DFT results

compound & space group & method & m$_e$* [m0] \\
\hline
Ir(SH)Se & P3m1 & r2SCAN+rVV10 & 0.55 \\